Computed values

| Compound | Space group | Functional | Average electron effective mass [m_e] |
|---|---|---|---|
| ZrPb3O8 | C222 | PBEsol | 0.26 |